DFT results

We ran r2SCAN on the (100) facet of indium aluminum phosphide InAl<sub>2</sub>P<sub>3</sub> (Imm2) (5.9 Å film) and found that its nearest-neighbor distance averaged over all atoms is 2.365 Å, its z<sub>max</sub> − z<sub>min</sub> of the slab's atomic positions is 4.480 Å and its separation of the closest pair of atoms is 2.308 Å.
We ran rev-vdW-DF2 on a 2D sheet of SnGeSe<sub>2</sub> (Pmc2<sub>1</sub>) (1 layer) and found that its nearest-neighbor distance averaged over all atoms is 2.625 Å, its separation of the outermost nuclei along the surface normal is 2.703 Å, its unit-cell parameter a is 4.091 Å and its cell parameter along the b axis is 4.396 Å.